Calculated properties

Task: estimate the r2SCAN with HSE06 band edges result for the magnesium vacancy in MgO₃Zn₂ (Imm2, orthorhombic) (remark: further charges may be stable).
Answer: unpaired-electron count n_unp at a net charge of +2 2, unpaired-electron count n_unp at a net charge of -1 1 and unpaired-electron count n_unp at a net charge of -2 0.00